Computed values

According to DFT (r2SCAN), AuSr2Ge3 (space group Fmmm, orthorhombic) has an interband part of Im ε(ω) at a photon energy of 3 eV of 12 and an interband part of Im ε(ω) at a photon energy of 5 eV of 7.2.
At the DFT (r2SCAN) level, PdRh4Ru2 (space group R-3m, rhombohedral) shows an interband part of Im ε(ω) at a photon energy of 0.5 eV of 181, an interband part of Im ε(ω) at a photon energy of 0.75 eV of 138, an interband part of Im ε(ω) at a photon energy of 1 eV of 110, an interband part of Im ε(ω) at a photon energy of 1.25 eV of 70, an interband part of Im ε(ω) at a photon energy of 1.5 eV of 46 and an interband part of Im ε(ω) at a photon energy of 2 eV of 33.
According to DFT (r2SCAN), Cu3La4O4Se4 (space group I-42m, tetragonal) has an interband part of Im ε(ω) at a photon energy of 0.5 eV of 1.7, an interband part of Im ε(ω) at a photon energy of 0.75 eV of 0.12, an interband part of Im ε(ω) at a photon energy of 1 eV of 0.41, an interband part of Im ε(ω) at a photon energy of 1.25 eV of 0.54, an interband part of Im ε(ω) at a photon energy of 1.5 eV of 0.63 and an interband part of Im ε(ω) at a photon energy of 2 eV of 1.7.
According to DFT (r2SCAN), Ti2MnAu (space group P4/mmm) has an interband part of Im ε(ω) at a photon energy of 0.5 eV of 69, an interband part of Im ε(ω) at a photon energy of 0.75 eV of 46, an interband part of Im ε(ω) at a photon energy of 1 eV of 43, an interband part of Im ε(ω) at a photon energy of 1.25 eV of 33, an interband part of Im ε(ω) at a photon energy of 1.5 eV of 25 and an interband part of Im ε(ω) at a photon energy of 2 eV of 15.
At the DFT (r2SCAN) level, PtPd2B (space group Imm2, orthorhombic) shows an interband part of Im ε(ω) at a photon energy of 3 eV of 11 and an interband part of Im ε(ω) at a photon energy of 5 eV of 6.1.
According to DFT (r2SCAN), Pt2Zr (space group Pnma, orthorhombic) has an interband part of Im ε(ω) at a photon energy of 0.5 eV of 43, an interband part of Im ε(ω) at a photon energy of 0.75 eV of 33, an interband part of Im ε(ω) at a photon energy of 1 eV of 38, an interband part of Im ε(ω) at a photon energy of 1.25 eV of 37, an interband part of Im ε(ω) at a photon energy of 1.5 eV of 32 and an interband part of Im ε(ω) at a photon energy of 2 eV of 24.
According to DFT (r2SCAN), Y3SnC (space group Pm-3m) has an interband part of Im ε(ω) at a photon energy of 0.5 eV of 0.15, an interband part of Im ε(ω) at a photon energy of 0.75 eV of 3.3, an interband part of Im ε(ω) at a photon energy of 1 eV of 13, an interband part of Im ε(ω) at a photon energy of 1.25 eV of 18, an interband part of Im ε(ω) at a photon energy of 1.5 eV of 19 and an interband part of Im ε(ω) at a photon energy of 2 eV of 16.
At the DFT (r2SCAN) level, CuIr3Sr2Ge4 (space group P-4m2, tetragonal) shows an interband part of Im ε(ω) at a photon energy of 3 eV of 7.1 and an interband part of Im ε(ω) at a photon energy of 5 eV of 5.4.
At the DFT (r2SCAN) level, Zn5AgPd (space group Imma, orthorhombic) shows an interband part of Im ε(ω) at a photon energy of 3 eV of 11 and an interband part of Im ε(ω) at a photon energy of 5 eV of 4.6.
According to DFT (r2SCAN), AuPt2 (space group I4/mmm, tetragonal) has an interband part of Im ε(ω) at a photon energy of 3 eV of 11 and an interband part of Im ε(ω) at a photon energy of 5 eV of 4.8.
At the DFT (r2SCAN) level, InAu3Ag3 (space group P6_3/m, hexagonal) shows an interband part of Im ε(ω) at a photon energy of 0.5 eV of 169, an interband part of Im ε(ω) at a photon energy of 0.75 eV of 70, an interband part of Im ε(ω) at a photon energy of 1 eV of 37, an interband part of Im ε(ω) at a photon energy of 1.25 eV of 21, an interband part of Im ε(ω) at a photon energy of 1.5 eV of 12 and an interband part of Im ε(ω) at a photon energy of 2 eV of 5.7.
According to DFT (r2SCAN), AlCuZr2 (space group Amm2, orthorhombic) has an interband part of Im ε(ω) at a photon energy of 3 eV of 11 and an interband part of Im ε(ω) at a photon energy of 5 eV of 6.6.
According to DFT (r2SCAN), Pt3SrP (space group P4mm, tetragonal) has an interband part of Im ε(ω) at a photon energy of 0.5 eV of 39, an interband part of Im ε(ω) at a photon energy of 0.75 eV of 27, an interband part of Im ε(ω) at a photon energy of 1 eV of 19, an interband part of Im ε(ω) at a photon energy of 1.25 eV of 25, an interband part of Im ε(ω) at a photon energy of 1.5 eV of 33 and an interband part of Im ε(ω) at a photon energy of 2 eV of 18.
At the DFT (r2SCAN) level, InAuHfMg (space group P4mm, tetragonal) shows an interband part of Im ε(ω) at a photon energy of 0.5 eV of 54, an interband part of Im ε(ω) at a photon energy of 0.75 eV of 42, an interband part of Im ε(ω) at a photon energy of 1 eV of 28, an interband part of Im ε(ω) at a photon energy of 1.25 eV of 25, an interband part of Im ε(ω) at a photon energy of 1.5 eV of 33 and an interband part of Im ε(ω) at a photon energy of 2 eV of 21.
According to DFT (r2SCAN), Li3CmBi2 (space group P-3m1, trigonal) has an interband part of Im ε(ω) at a photon energy of 3 eV of 14 and an interband part of Im ε(ω) at a photon energy of 5 eV of 11.
According to DFT (r2SCAN), Ru5Sc2GeB2 (space group P4/mbm, tetragonal) has an interband part of Im ε(ω) at a photon energy of 3 eV of 18 and an interband part of Im ε(ω) at a photon energy of 5 eV of 13.
At the DFT (r2SCAN) level, MoIr2Ge3 (space group Pmc21) shows an interband part of Im ε(ω) at a photon energy of 3 eV of 15 and an interband part of Im ε(ω) at a photon energy of 5 eV of 12.
At the DFT (r2SCAN) level, MoSi2-type PdZr2 (space group I4/mmm, tetragonal) shows an interband part of Im ε(ω) at a photon energy of 0.5 eV of 26, an interband part of Im ε(ω) at a photon energy of 0.75 eV of 40, an interband part of Im ε(ω) at a photon energy of 1 eV of 44, an interband part of Im ε(ω) at a photon energy of 1.25 eV of 30, an interband part of Im ε(ω) at a photon energy of 1.5 eV of 33 and an interband part of Im ε(ω) at a photon energy of 2 eV of 26.
According to DFT (r2SCAN), In4IrCa (space group Pmma, orthorhombic) has an interband part of Im ε(ω) at a photon energy of 0.5 eV of 27, an interband part of Im ε(ω) at a photon energy of 0.75 eV of 15, an interband part of Im ε(ω) at a photon energy of 1 eV of 15, an interband part of Im ε(ω) at a photon energy of 1.25 eV of 20, an interband part of Im ε(ω) at a photon energy of 1.5 eV of 30 and an interband part of Im ε(ω) at a photon energy of 2 eV of 34.
According to DFT (r2SCAN), Al5Pd3Ca2 (space group Ibam, orthorhombic) has an interband part of Im ε(ω) at a photon energy of 3 eV of 8.5 and an interband part of Im ε(ω) at a photon energy of 5 eV of 6.3.
According to DFT (r2SCAN), MgRhIr2B (space group P4/mmm) has an interband part of Im ε(ω) at a photon energy of 3 eV of 16 and an interband part of Im ε(ω) at a photon energy of 5 eV of 6.0.
According to DFT (r2SCAN), Ti2WZn (space group P4/mmm) has an interband part of Im ε(ω) at a photon energy of 0.5 eV of 62, an interband part of Im ε(ω) at a photon energy of 0.75 eV of 33, an interband part of Im ε(ω) at a photon energy of 1 eV of 18, an interband part of Im ε(ω) at a photon energy of 1.25 eV of 20, an interband part of Im ε(ω) at a photon energy of 1.5 eV of 25 and an interband part of Im ε(ω) at a photon energy of 2 eV of 22.
According to r²SCAN+rVV10, Bi4YLa2Ca (space group P2/m, monoclinic) has an interband part of Im ε(ω) at a photon energy of 0.5 eV of 15, an interband part of Im ε(ω) at a photon energy of 0.75 eV of 19, an interband part of Im ε(ω) at a photon energy of 1 eV of 16, an interband part of Im ε(ω) at a photon energy of 1.25 eV of 13, an interband part of Im ε(ω) at a photon energy of 1.5 eV of 10 and an interband part of Im ε(ω) at a photon energy of 2 eV of 8.2.
At the DFT (r2SCAN) level, BaSr5Au4 (space group C2/m) shows an interband part of Im ε(ω) at a photon energy of 3 eV of 2.4 and an interband part of Im ε(ω) at a photon energy of 5 eV of 4.8.